First-principles data

Crystal; Theory; Remark; Result
amorphous Fe56B22P22 (at.%); DFT (r2SCAN); a learned potential made the glass; "harmonic lattice specific heat C_V at 100 K 0.241 kJ/(kg K); harmonic lattice specific heat C_V at 150 K 0.356 kJ/(kg K); harmonic lattice specific heat C_V at 200 K 0.431 kJ/(kg K); harmonic lattice specific heat C_V at 250 K 0.480 kJ/(kg K); harmonic lattice specific heat C_V at 300 K 0.513 kJ/(kg K); harmonic lattice specific heat C_V at 400 K 0.552 kJ/(kg K)"
amorphous In67Ga17Al16 oxide; r²SCAN+rVV10; "a learned potential made the glass; this method failed its lab check; its conductivities tend to be low"; "Allen–Feldman (AF) thermal conductivity at T = 300 K 0.769 W/mK; thermal diffusivity κ/(ρc) at 300 K 0.308 mm²/s"
amorphous ZnO–GeO2–SnO2 (56 mol% ZnO, 30 mol% GeO2, 14 mol% SnO2); r²SCAN+rVV10; "a learned potential made the glass; this method failed its lab check; its conductivities tend to be low"; "Allen–Feldman thermal conductivity κ_AF at T = 100 K 0.444 W/mK; Allen–Feldman thermal conductivity κ_AF at T = 150 K 0.571 W/mK; Allen–Feldman thermal conductivity κ_AF at T = 200 K 0.652 W/mK; Allen–Feldman thermal conductivity κ_AF at T = 250 K 0.707 W/mK; Allen–Feldman thermal conductivity κ_AF at T = 400 K 0.793 W/mK; Allen–Feldman thermal conductivity κ_AF at T = 500 K 0.819 W/mK"
amorphous Si51Ca31P18 oxide; r²SCAN+rVV10; "a learned potential made the glass; this method failed its lab check; its conductivities tend to be low"; "Allen–Feldman thermal conductivity κ_AF at T = 100 K 0.412 W/mK; Allen–Feldman thermal conductivity κ_AF at T = 150 K 0.543 W/mK; Allen–Feldman thermal conductivity κ_AF at T = 200 K 0.628 W/mK; Allen–Feldman thermal conductivity κ_AF at T = 250 K 0.687 W/mK; Allen–Feldman thermal conductivity κ_AF at T = 400 K 0.791 W/mK; Allen–Feldman thermal conductivity κ_AF at T = 500 K 0.829 W/mK"